DFT results

formula & symmetry & system & method & result \\
\hline
ZrGeTe$_{4}$(110) & Cmc2$_{1}$, orthorhombic & film thickness 7.7 Å & DFT-LDA & electron affinity 4.44 eV \\
α-ZrNI & Pmmn & sheet, 1 layer & DFT-LDA & ionization energy 6.10 eV \\